crystal & space group & theory & electron effective mass m* [m_0] \\
\hline
monoclinic Ca$_{2}$CmTaO$_{6}$ & Pc & r2SCAN & 2.60 \\
cubic TaFeOsGa & F-43m & r2SCAN & 1.60 \\